1. HfO2 (space group Pca21), Sr on Hf's site next to Y on Hf's site, charge 0, spin 1/2, about C1 symmetry, nucleus: Hf with 7 O at 2.06 to 2.27 Å, 2.1 Å from the atom with the most spin: HSE06 hybrid DFT (remark: a lower, rearranged state exists; the electron may be partly the host's own; the isotropic part lacks core polarization) principal ¹⁷⁷Hf hyperfine value (smallest in size) -18.6 MHz, principal ¹⁷⁷Hf hyperfine value (middle in size) -18.9 MHz, principal ¹⁷⁷Hf hyperfine value (largest in size) -20.9 MHz
2. HfSiO4 (space group I41/amd), Ti–vacancy complex (Ti_Hf–V_Si), charge -3, spin 1/2, about Cs symmetry, nucleus: Hf with 8 O at 1.97 to 2.40 Å, 2.12 Å from the atom with the most spin: HSE06 hybrid DFT (remark: the isotropic part lacks core polarization) principal ¹⁷⁷Hf hyperfine value (smallest in size) -0.81 MHz, principal ¹⁷⁷Hf hyperfine value (middle in size) -1.65 MHz, principal ¹⁷⁷Hf hyperfine value (largest in size) 3.14 MHz
3. HfZrO4 (space group Pc), La on Zr's site, polar orthorhombic phase, Hf and Zr in alternate (001) planes, charge +1, spin 1, about C1 symmetry, nucleus: Hf with 7 O at 2.02 to 2.27 Å, 8.31 Å from the atom with the most spin: HSE06 hybrid DFT (remark: a lower, rearranged state exists; the defect's images may have set the spin's place; the isotropic part lacks core polarization) principal ¹⁷⁷Hf hyperfine value (smallest in size) 5.32 MHz, principal ¹⁷⁷Hf hyperfine value (middle in size) 5.48 MHz, principal ¹⁷⁷Hf hyperfine value (largest in size) 12.9 MHz